DFT results

[r²SCAN+rVV10] InNbO₄ (indium niobate) in P2/c: energy of formation = -2.57 eV/atom
[DFT (r2SCAN)] GaTaO₄ (gallium tantalate) in C2/m: energy of formation = -2.68 eV/atom
[r²SCAN+U] As₄Ca₃Cu₂O₁₆ in P1: volume = 14.7 Å³/atom
[r²SCAN+rVV10] HoNiIn5 in P4/mmm: energy of formation = -0.39 eV/atom
[a symmetry test for polarity (on r²SCAN's structure)] CuMg₂AlSe₄ (copper magnesium aluminum selenide) in I-42m: ideal switching field = 0 MV/cm
[Boltzmann equation in the hybrid HSE06] Li6ZnCl8 in Fm-3m: mean width of the phonons, as a share of their frequency, at 300 K by the Boltzmann equation in HSE06 = 24.10 %
[hybrid DFT (HSE06)] Zn2SnGeN4 in Pc: calculated least direct gap = 2.18 eV, calculated band gap with spin-orbit coupling = 2.18 eV
[DFT (r2SCAN)] Y4CoCu3 in Pm: density = 5.92 g/cm³, energy above competing phases = 25 meV/atom, cohesive energy = 4.30 eV/atom, states at Fermi level = 0.69 per eV per atom
[a fit to the RPA's screening (on r²SCAN's bands)] ZnAlON in P3m1: inverse range of the screening = 1.41 Å⁻¹
[DFT (r2SCAN)] L12 titanium trialuminide in Pm-3m, (221) facet: surface energy = 1.40 J/m2
[hybrid DFT (HSE06)] PrNbO4 in C2/c: density = 6.04 g/cm³, energy above competing phases = -93 meV/atom
[r²SCAN+rVV10] Ca₂BiF (calcium bismuth fluoride) in P2₁/c: density = 4.93 g/cm³, energy above competing phases = 18 meV/atom, cohesive energy = 4.23 eV/atom
[DFT (r2SCAN)] Na2Sr4N in I41/amd: net moment = 0.00 μB/atom
[Ziman's formula (on r²SCAN's electron-phonon coupling, with PBEsol's spin-orbit correction)] Zr12Tl3Sn in Im-3m, spin-orbit: if heavy: rise of the phonon-limited resistivity with temperature at 300 K in r2SCAN, with any correction for spin-orbit coupling = 0.352 % per K
[Boltzmann equation in r²SCAN] Ge₂MnSe₄ in Pnma, temperature: 300 (remark: without scattering by spins): mean lattice thermal conductivity in r2SCAN at 300 K = 0.629 W/(m K), lattice thermal conductivity in its worst direction at 300 K by the Boltzmann equation in r2SCAN = 0.49 W/(m K), ratio of the best direction's lattice thermal conductivity to the worst's at 300 K by the Boltzmann equation in r2SCAN = 1.50
[DFT (r2SCAN)] Zr₃ZnO (zirconium zinc oxide) in Cmcm: resistivity at 300 K of a square wire 8 nm wide in r2SCAN, with any correction for spin-orbit coupling = 34.0 μΩ cm, Drude lifetime of the electrons at 300 K in r2SCAN, with any correction for spin-orbit coupling = 7.3 fs, phonon-limited resistivity at 77 K by Ziman's formula in r2SCAN, with any correction for spin-orbit coupling = 8.40 μΩ cm, plasma energy in r2SCAN, with any correction for spin-orbit coupling = 3.47 eV, rise of the phonon-limited resistivity with temperature at 300 K in r2SCAN, with any correction for spin-orbit coupling = 0.367 % per K, ratio of the highest to the lowest resistivity by direction in r2SCAN, with any correction for spin-orbit coupling = 5.59
[r²SCAN+rVV10 with the gap of HSE06, with independent particles] CdAlSbS in Pmn21: film's extinction coefficient k at 633 nm = 0.04, film's refractive index n at 633 nm = 3.04
[hybrid DFT (HSE06)] GeSiTe₃ in R3: calculated band gap = 1.31 eV
[r²SCAN+U] Cu₁₁Mn₁₃O₃₂ (copper manganese oxide) in C2/m: shear modulus = 55 GPa, Young's modulus = 148 GPa
[r²SCAN with independent particles and HSE06's gap, at 589 nm] orthorhombic Ba2SiO4 in Pnma, gap: HSE06, wavelength: 589, thickness: 500: refractive index at 589 nm, if that lies below the direct gap = 1.817, birefringence at 589 nm, if that lies below the direct gap = 0.025
[r²SCAN+rVV10] Sc₂TlP (scandium thallium phosphide) in R-3m: energy of formation = -1.04 eV/atom
[G0W0@r²SCAN] Sr2NbN3 in C2/c, start: r²SCAN: least direct gap by G0W0 from r2SCAN = 3.63 eV, excess of the least direct gap over the band gap by G0W0 from r2SCAN = 0.09 eV
[DFT (r2SCAN)] BaPdO3 in Pm-3m: energy of formation = -1.48 eV/atom
[hybrid DFT (HSE06)] CuGePS in R3m: calculated band gap = 0.64 eV